formula  space group  case  theory  remark  result
YCrO4  I4_1/a  under biaxial strain of -1% in the (001) plane  DFT (PBE)  -  density of states N(E) averaged over approximately E_F ± 0.4 eV 0.342 states/eV per atom; spin polarization ratio near the Fermi energy 96.79 %; maximum atom-resolved spin moment 0.759 μB; energy relative to the unstrained structure 2.199 meV atom⁻¹; ⟨σ_∥⟩ (tension positive) -2.739 GPa
BaNi2GeAs  C2/m  C2/m order with 44% unlike pairs  DFT (PBEsol)  -  density of states N(E) averaged over approximately E_F ± 0.4 eV 0.624 states/eV per atom
CrMoN2  P3m1  ordered P3m1 structure with 12% unlike-atom pairs  r2SCAN meta-GGA  doubtful  density of states N(E) averaged over approximately E_F ± 0.4 eV 0.564 states/eV per atom
Sn2Si5  R3m  lattice parameters set to Ge2Si5 values  DFT (PBEsol)  -  density of states N(E) averaged over approximately E_F ± 0.4 eV 0.177 states/eV per atom
Ti2Sn2S5Se3  Pm  -  DFT-LDA  -  density of states N(E) averaged over approximately E_F ± 0.4 eV 0.295 states/eV per atom
Pd3ZnO4  Pm-3n  -  DFT (PBE)  -  density of states N(E) averaged over approximately E_F ± 0.4 eV 0.217 states/eV per atom; Voigt–Reuss–Hill shear modulus 34.82 GPa; Young's modulus (Voigt–Reuss–Hill average) 97.90 GPa; C11 258.9 GPa; C12 129.8 GPa; C44 22.44 GPa
AlMn  Pm-3m  -  SCAN  not the ground state; doubtful  density of states N(E) averaged over approximately E_F ± 0.4 eV 1.381 states/eV per atom
HfTiSbP  P-3m1  P3m1 order with 10% unlike pairs  r2SCAN meta-GGA  -  density of states N(E) averaged over approximately E_F ± 0.4 eV 0.340 states/eV per atom; total-energy difference E − E(ordered P63mc) 6.121 meV atom⁻¹
AlB2As3  P-3m1  under 1.5 GPa  r2SCAN+rVV10  -  density of states N(E) averaged over approximately E_F ± 0.4 eV 0.311 states/eV per atom
Fe3Co5Pt8  Amm2  -  DFT (PBEsol)  -  density of states N(E) averaged over approximately E_F ± 0.4 eV 1.045 states/eV per atom; spin polarization ratio near the Fermi energy -48.49 %; maximum atom-resolved spin moment 2.930 μB
VNbAs2Cl2  P2/m  under biaxial strain of +2% in the (010) plane  r2SCAN meta-GGA  doubtful: the average over energy may be far from the value at the Fermi level itself, and can even change the other way  density of states N(E) averaged over approximately E_F ± 0.4 eV 0.334 states/eV per atom
CoNi4Si10  R-3m  -1.5% uniaxial strain along [0001]  r2SCAN meta-GGA  -  density of states N(E) averaged over approximately E_F ± 0.4 eV 0.195 states/eV per atom; energy relative to the unstrained structure 2.732 meV atom⁻¹; applied uniaxial stress (σ > 0 for tension) -4.645 GPa
AuInSn  Amm2  +2% axial strain along [001] at fixed cross-section  DFT-LDA  -  density of states N(E) averaged over approximately E_F ± 0.4 eV 0.401 states/eV per atom
Zn3Ge3Sb4F4  Imm2  -  DFT (PBE)  -  density of states N(E) averaged over approximately E_F ± 0.4 eV 0.348 states/eV per atom
WMo2N3  C2/m  ordered C2/m structure with 50% unlike-atom pairs  r2SCAN meta-GGA  -  density of states N(E) averaged over approximately E_F ± 0.4 eV 0.443 states/eV per atom
MnRuCo2Pt2Ni2  P4/mmm  under biaxial strain of -3.6% in the (001) plane  r2SCAN meta-GGA  -  density of states N(E) averaged over approximately E_F ± 0.4 eV 0.747 states/eV per atom; spin polarization ratio near the Fermi energy -12.59 %; maximum atom-resolved spin moment 3.658 μB; energy relative to the unstrained structure 29.55 meV atom⁻¹; ⟨σ_∥⟩ (tension positive) -11.03 GPa
NbSn3S8  Cmmm  under 1.5 GPa  r2SCAN meta-GGA  -  density of states N(E) averaged over approximately E_F ± 0.4 eV 0.356 states/eV per atom
Ti2TaRu3  Cmmm  -  optB88-vdW  doubtful  density of states N(E) averaged over approximately E_F ± 0.4 eV 0.598 states/eV per atom
HfZrTiN3  C2/m  -  optB86b-vdW  -  density of states N(E) averaged over approximately E_F ± 0.4 eV 0.375 states/eV per atom
Mn3Fe9Co4  Pmmm  -1.5% [001] uniaxial strain  DFT (PBEsol)  -  density of states N(E) averaged over approximately E_F ± 0.4 eV 0.985 states/eV per atom; spin polarization ratio near the Fermi energy 19.48 %; maximum atom-resolved spin moment 2.481 μB
Co2Pt3Si10  I4/mmm  under 3 GPa  r2SCAN meta-GGA  -  density of states N(E) averaged over approximately E_F ± 0.4 eV 0.158 states/eV per atom
Ta2NbCN2  Amm2  -  revTPSS  -  density of states N(E) averaged over approximately E_F ± 0.4 eV 0.232 states/eV per atom
MnNiP  Pnma  -  LAK  -  density of states N(E) averaged over approximately E_F ± 0.4 eV 0.554 states/eV per atom; spin polarization ratio near the Fermi energy -21.37 %; maximum atom-resolved spin moment 2.953 μB
HfIr2TiO8  Pm  under 8 GPa  r2SCAN meta-GGA  -  density of states N(E) averaged over approximately E_F ± 0.4 eV 0.304 states/eV per atom